{"formula": "hexagonal HfCuZn", "sg": "P-62m", "xc": "r2SCAN meta-GGA", "formation energy [eV per atom]": -0.3}
{"formula": "tetragonal Cs4Cl3Br(100) slab", "sg": "I4/mmm", "case": "t_film = 7.0 Å", "xc": "PBEsol+D3", "electron affinity χ [eV]": 1.2}
{"formula": "rhombohedral Cs4RbCuSb2(11-20) slab", "sg": "R-3m", "case": "t_film = 12.7 Å", "xc": "GGA-PBEsol", "γ_surf [J/m2]": 0.2}
{"formula": "tetragonal Ni12ZnSb3", "sg": "P4/mmm", "case": "Ag dopant on a Ni site (Ag(Ni)) (site 3 of 5), 4.17% Ag-doped", "xc": "r2SCAN+rVV10", "electronic density of states near the Fermi level (within about 0.4 eV) [states/eV per atom]": 0.723}
{"formula": "orthorhombic MoSi2(001) slab", "sg": "Pnma", "case": "t_film = 8.4 Å", "xc": "HISS", "theoretical band-gap energy [eV]": 0.0}
{"formula": "calcite-type FeBO3", "sg": "R-3c", "case": "Sn substituting for Fe, 1 in 8", "xc": "r2SCAN meta-GGA", "length of lattice vector a [Å]": 4.652, "lattice parameter c [Å]": 14.61, "average distance from the dopant site to its 6 nearest neighbors [Å]": 2.061, "per-atom volume change ΔV/V_0 [%]": 2.319}
{"formula": "rhombohedral NiGeO3(0001) slab", "sg": "R-3", "case": "t_film = 9.1 Å", "xc": "r2SCAN meta-GGA", "net spin moment [μB/atom]": 0.4}
{"formula": "monoclinic Ti6C2NO3", "sg": "C2/m", "case": "neutral O vacancy (V(O)) (site 2 of 2), periodic cell with 36 atoms", "xc": "r2SCAN meta-GGA", "electronic density of states near the Fermi level (within about 0.4 eV) [states/eV per atom]": 0.423}
{"formula": "rhombohedral Ba2La2NiTe2O12", "sg": "R-3", "case": "neutral La vacancy (V(La)), periodic cell with 38 atoms", "xc": "DD-RSH-CAM", "theoretical largest eigenvalue gap in the neighborhood of the Fermi level [eV]": 2.481, "theoretical ε(lowest unoccupied) − ε(highest occupied) [eV]": 1.318, "total magnetization of the cell [μB]": 7, "maximum local spin moment [μB]": 1.873}
{"formula": "monoclinic KLaGeS4", "sg": "P2_1", "case": "neutral La vacancy (V(La)), 28 atoms per supercell, pure elements as reference", "xc": "PET-OMat-S (machine-learned potential)", "defect formation energy [eV]": 7.8}
{"formula": "tetragonal NiCuAl(110) slab", "sg": "I4mm", "case": "t_film = 10.3 Å", "xc": "r2SCAN meta-GGA", "γ_surf [J/m2]": 1.6}
{"formula": "tetragonal Pb5MgSe3S3", "sg": "P4/mmm", "xc": "r2SCAN meta-GGA", "volume [Å3/atom]": 27}